DFT results

Formula & Functional & Remark & Si···Si distance in the TS, breaking bond [Å] & Imaginary frequency of the transition state (magnitude, rigid slab) [cm-1] & net Bader charge of the adsorbate at the transition state [e] & Zero-point energy contribution to the forward activation barrier [eV] \\
\hline
the reaction Si2Cl6* → 2 SiCl3* on Si-terminated TaSi2(10-12) & rev-vdW-DF2 & a lower path, on which other bonds change too, may exist; DFT didn't follow the whole path & 2.71 & 68 & -0.84 & -0.05 \\